{"formula": "ordered Sn0.1Si0.4Ge0.5", "sg": "Imm2", "case": "shear strain of +2.25% between the [100] and [001] directions", "xc": "r²SCAN", "energy relative to the unstrained cell [meV/atom]": 2.442, "shear stress [GPa]": 1.524}
{"formula": "Sr2HgAsSb", "sg": "Cmc21", "case": "+1% biaxial strain in the (001) plane", "xc": "BEEF-vdW", "energy relative to the unstrained cell [meV/atom]": 1.346, "mean in-plane stress, positive in tension [GPa]": 0.674}
{"formula": "TiNbN2", "sg": "P4/mmm", "case": "-1.6% biaxial strain in the (001) plane", "xc": "LDA", "remark": "doubtful", "energy relative to the unstrained cell [meV/atom]": 13.46}
{"formula": "TaMoCN", "sg": "P3m1", "case": "(0001) biaxial strain, ε = -1%", "xc": "SevenNet-0 (machine-learned potential)", "energy relative to the unstrained cell [meV/atom]": 3.068, "mean in-plane stress, positive in tension [GPa]": -4.646}
{"formula": "Ag4Tl4S6TeSe", "sg": "P1", "case": "+1.2% [001] uniaxial strain", "xc": "r²SCAN", "energy relative to the unstrained cell [meV/atom]": 0.444, "uniaxial stress, positive in tension [GPa]": 0.449}
{"formula": "AlGa2N3", "sg": "Cmc21", "case": "-3% [001] uniaxial strain", "xc": "PET-OMAD-S (machine-learned potential)", "energy relative to the unstrained cell [meV/atom]": 10.31, "uniaxial stress, positive in tension [GPa]": -9.709}
{"formula": "Sc5Ag4Zn", "sg": "P4/mmm", "case": "-4.5% uniaxial strain along [110], other dimensions held", "xc": "PET-OMAD-S (machine-learned potential)", "energy relative to the unstrained cell [meV/atom]": 18.64, "uniaxial stress, positive in tension [GPa]": -7.298}
{"formula": "LaYSbBi", "sg": "R3m", "case": "+1% [11-20] uniaxial strain", "xc": "PET-MAD-S 1.6 (machine-learned potential)", "energy relative to the unstrained cell [meV/atom]": 0.476, "uniaxial stress, positive in tension [GPa]": 0.492}
{"formula": "GeSb4Se7", "sg": "P-3m1", "case": "under uniaxial strain of +1.5% in the [1-100] direction, other dimensions fixed", "xc": "SCAN+rVV10", "energy relative to the unstrained cell [meV/atom]": 1.644, "uniaxial stress, positive in tension [GPa]": 1.436}
{"formula": "paratellurite (tellurium dioxide)", "case": "-2% [001] uniaxial strain", "xc": "TM", "energy relative to the unstrained cell [meV/atom]": 2.279, "uniaxial stress, positive in tension [GPa]": -2.387}
{"formula": "Sc2Se3", "sg": "Fddd", "case": "-1% biaxial strain in the (001) plane", "xc": "r²SCAN", "energy relative to the unstrained cell [meV/atom]": 1.861, "mean in-plane stress, positive in tension [GPa]": -1.157}
{"formula": "HfTi2Te6", "sg": "P-31m", "case": "(0001) biaxial strain, ε = -2.4%", "xc": "r2SCAN+D3(BJ)", "remark": "doubtful", "energy relative to the unstrained cell [meV/atom]": 10.68}